First-principles data

## Ga₂O₃ in the amorphous phase, O atom (bonded to 3 Ga at 1.80 to 1.95 Å), sample 7, generated by quenching, no defect introduced
LAK on r²SCAN geometries results
remark: such values missed their lab check; a learned potential made the glass; the sign means little, as η is near 1
quadrupole coupling C_Q of ¹⁷O: 4.51 MHz

## clean Ti(0001) single-crystal surface, ordered monolayer of the thiol C18H38S (R-SH → RS* + ½ H2, R = octadecyl)
optB88-vdW on rev-vdW-DF2 geometries results
remark: not checked against measurements; r2SCAN+rVV10's magnetism here may be an artefact; a small difference, which magnifies errors; at one density or more, without spin, though the layer may be magnetic
reaction energy per added molecule (on going from 3.85 to 4.49 per nm², negative if favourable): -4.1 eV
reaction energy per added molecule (on going from 4.49 to 5.39 per nm², negative if favourable): -5.2 eV

## alpha-gallium nitride, pair made of a lithium dopant on a gallium site and a boron dopant on a gallium site, charge -1, spin 1/2, about C1 symmetry, nucleus: N with 1 B at 1.65 Å and 3 Ga at 2.00 to 2.01 Å, 2.51 Å from the atom with the most spin
PBEsol on HSE06 geometries results
isotropic ¹⁴N hyperfine coupling a: 13.0 MHz
axial ¹⁴N hyperfine coupling b (A∥ = a + 2b): 4.42 MHz
quadrupole coupling eQVzz/h of ¹⁴N: 0.86 MHz
net spin on the atom (in its Voronoi cell): 0.086 electrons

## pristine C54 TiSi₂(001), C atom (in C6MoO5; bonded to Mo, and to 2 Si and 2 Ti of the surface) of reacted Mo(CO)6 (split into C6MoO5 (on Si and Ti) and O (on Si and Ti)), θ = 0.64 nm⁻²
r²SCAN+rVV10 results
remark: the thin slab distorts; the surface is metastable, as it has a lower form; other products may be lower
bond length C-Mo: 2.28 Å
shortest bond length C-Si (to the surface): 1.82 Å
longest bond length C-Si (to the surface): 1.83 Å
shortest bond length C-Ti (to the surface): 2.23 Å
longest bond length C-Ti (to the surface): 2.51 Å
height above the adsorbate-free surface's top heavy atom: 0.8 Å

## gaseous Zn(dmae), name: (2-dimethylaminoethoxo)zinc
binary-encounter-Bethe (BEB) theory on G0W0 levels//ωB97X-D3(BJ) results
remark: this method missed its lab check
peak total electron-impact ionization cross section: 18.3 Å²

## reaction SiCl4* → SiCl3* + Cl* on Si-terminated MnP-type RhSi(011) (axes b < a < c) precovered with 3.8 PF3 per nm², slab cell with a surface area of 1.58 nm²
RPBE//rev-vdW-DF2 results
remark: the reactant is unbound in this method, so this means little
activation barrier from the adsorbed reactant: 2.28 eV

## bare bixbyite In2O3(111), recoil ejection of In from the surface, kick 25° from the outward normal at a random open azimuth to the In atom with 5 In-O bonds to the surface, 0.87 Å below the highest atom, 1.78 nm² cell at 0 K, single trajectory after a 17.47 eV recoil
r²SCAN molecular dynamics results
force pulling the In back (at 88.96 fs): 1.98 eV/Å
force pulling the In back (at 108.15 fs): 1.76 eV/Å
force pulling the In back (at 125.82 fs): 1.38 eV/Å
force pulling the In back (at 146.82 fs): 0.95 eV/Å
force pulling the In back (at 170.82 fs): 0.35 eV/Å

## near-interface germanium interstitial in HfO₂/SiO₂/strained Si₀.₇₅Ge₀.₂₅(001) (lattice-matched in plane to Si), 7.0 Å into the Si0.75Ge0.25 from interface 4, the lower (001) face of Si0.75Ge0.25 against SiO2, bonded to 2 Ge + 4 Si at charge +2, bonded to 3 Si at charge -2, Fermi level at the VBM of Si0.75Ge0.25, against Ge
HSE06 hybrid DFT results
remark: one site in one model; not checked against measurements
formation energy (charge +2): 3.27 eV
formation energy (charge +1): 3.84 eV
formation energy (charge 0): 3.91 eV
formation energy (charge -1): 4.80 eV

## zinc-blende ZnS [F-43m], Ag on Zn's site next to Cl on S's site, charge 0, atom: Ag with 3 S at 2.44 Å and 1 Cl at 2.83 Å, part of the defect
HSE06 ΔSCF on r²SCAN geometries results
remark: such values missed their lab check, which had only other elements
core-level Ag 3d binding-energy shift (relative to Ag on Zn's site at charge -1): 0.72 eV

## antipolar o-HfO₂ (Pbca) with 12.5% of cation sites occupied by Y and 6.25% by Mo, no applied stress, one SQS realization with cell contents Hf₂₆Y₄Mo₂O₆₄
r2SCAN meta-GGA results
remark: not checked against measurements
shortest edge of the pseudocubic cell: 5.045 Å
middle edge of the pseudocubic cell: 5.094 Å
longest edge of the pseudocubic cell: 5.257 Å

## partially F-terminated AlN(0001) (three F to every four top Al atoms), surface Al atom (bonded to 3 N, and to N of the adsorbate; 1.8 Å below the adsorbate-free surface's top heavy atom) beside intact adsorbed NH3, θ = 1.00 nm⁻²
r²SCAN on r²SCAN+rVV10 geometries results
remark: the slab has an unscreened polarization field; a bond of the surface opens
Bader charge of Al (ground state): 2.41 e
Bader charge of Al (with the core hole, counting its charge): 2.70 e

## bare Ta(110), ordered monolayer of the phosphonic acid C4H11O3P (R-PO(OH)2 → RPO3* + H2, R = butyl), 4.35 molecules per nm², 1 per cell
r²SCAN+rVV10 on rev-vdW-DF2 geometries results
remark: this kind of calculation missed its lab check; such changes were mostly too negative
change in work function on coating: -2.36 eV